crystal  case  theory  remark  smallest bonded Sn–N distance [Å]  longest Sn–N bond [Å]  shortest Sn–O bond length to the surface [Å]  Sn-O bond length to surface (max) [Å]  perpendicular height above the outermost heavy atom of the adsorbate-free substrate [Å]
hydroxylated monoclinic HfO2(-111), with 2.3 terminal OH, 2.3 bridging OH and 2.3 H2O per nm²  Sn atom (in C8H25N4Sn; bonded to 4 N, and to 2 O of the surface) of reacted Sn(NMe2)4 (turned into C8H25N4Sn (with H from the slab, on Hf and O)), coverage 0.76 per nm²  r2SCAN+rVV10  other products may be lower  2.07  2.47  2.11  2.19  1.3